Calculated properties

* GdNi<sub>2</sub>Hg (space group Pmma): r2SCAN electric field gradient (EFG) V<sub>zz</sub> at gadolinium nuclei 4.47 ×10²¹ V/m², η<sub>Q</sub>(Gd) 0.28, Gd quadrupolar coupling magnitude 137 MHz, max. NQR freq. (Gd) 69.6 MHz
* VRh<sub>2</sub>Cu (space group Pmmn): r2SCAN electric field gradient (EFG) V<sub>zz</sub> at vanadium nuclei 0.45 ×10²¹ V/m², η<sub>Q</sub>(V) 0.68, V quadrupolar coupling magnitude 0.571 MHz, max. NQR freq. (V) 0.116 MHz, electric field gradient (EFG) V<sub>zz</sub> at rhodium nuclei -3.94 ×10²¹ V/m², η<sub>Q</sub>(Rh) 0.10
* SrZn<sub>3</sub>Al<sub>2</sub> (space group P6/mmm): r2SCAN electric field gradient (EFG) V<sub>zz</sub> at strontium nuclei 2.60 ×10²¹ V/m², η<sub>Q</sub>(Sr) 0.00, Sr quadrupolar coupling magnitude 19.2 MHz, max. NQR freq. (Sr) 3.20 MHz, electric field gradient (EFG) V<sub>zz</sub> at zinc nuclei -1.35 ×10²¹ V/m², η<sub>Q</sub>(Zn) 0.62
* YCrTiO6 (space group Cc): r2SCAN+U electric field gradient (EFG) V<sub>zz</sub> at titanium nuclei 3.69 ×10²¹ V/m², η<sub>Q</sub>(Ti) 0.86, Ti quadrupolar coupling magnitude 22.0 MHz, max. NQR freq. (Ti) 4.35 MHz